Simulation summary

Al3Hf2Ti2 [Cmmm, #65], point defect Na_Hf, substitution level 1/8 by GAM (remark: doubtful: it includes the strain energy of another functional's geometry) => substitution energy 4.0 eV
SnAsTe3, sheet by r2SCAN+SOC => work function 5.0 eV
Ag3Ga2Sr [P6/mmm, #191], point defect Pb_Ga, substitution level 1/12 by SG4 (remark: doubtful: it includes the strain energy of another functional's geometry) => substitution energy 0.7 eV
Ga4SrY [I-4m2, #119] by MACE-MPA-0 (machine-learned potential) => elastic constant C44 37.81 GPa, Poisson's ratio (Hill average) 0.239, longitudinal speed of sound in a polycrystal 4.405 km/s, transverse speed of sound in a polycrystal 2.579 km/s, elastic Debye temperature 297.7 K
MoP (molybdenum phosphide) [P3m1, #156], point defect Cu_Mo, substitution level 1/18 by r2SCAN+SOC (remark: doubtful: it includes the strain energy of another functional's geometry) => substitution energy 2.5 eV
ordered SrZnGe0.5Sn0.5(11-20) surface [P-6m2, #187], t_film = 8.9 Å by LDA => ionization energy 3.7 eV
BaSr8MgLa2 [Imm2] by SevenNet-l3i5 (machine-learned potential) => volume 49 Å³/atom
Rb2GeClBr3 [Immm] by r2SCAN => hole mass (harmonic mean over directions) 0.169 m_e, shear modulus (Hill average) 8.61 GPa, Young's modulus (Hill average) 22.49 GPa, Poisson's ratio (Hill average) 0.306, longitudinal speed of sound in a polycrystal 2.962 km/s, transverse speed of sound in a polycrystal 1.565 km/s